Calculated properties

ScBr adsorbed on the N-precovered (12.1 nm⁻²), Al/Sc-terminated Al3Sc(111) surface, slab area 1.16 × 10⁻¹⁴ cm² per cell by rev-vdW-DF2 (remark: the surface itself rearranges; the layer rearranges into a higher form than its reference, and a lower one may exist; the layer has a lower arrangement that the search missed; may include a further rebuilding of the surface) => shortest bond from adsorbate Sc to surface Sc 2.74 Å, shortest bond from adsorbate Sc to surface Al 3.02 Å, shortest bond from adsorbate Br to surface Al 2.61 Å, Sc-Br bond length within the adsorbate 2.67 Å